DFT results

| compound | symmetry | case | theory | remark | result |
|---|---|---|---|---|---|
| TiFe2Co2Au | Imm2 | - | DFT-r2SCAN | doubtful | longest distance from Fe to its first shell of neighbours 2.429 Å |
| Fe5Ga | C2/m | [010] axis strained uniaxially by +2.4% | DFT-r2SCAN | - | longest distance from Fe to its first shell of neighbours 2.978 Å; mean transverse strain -0.544 % |